According to r²SCAN, CaPb₂SnTeS₃ (No. 6) has a V/N of 27.9 Å^3/atom.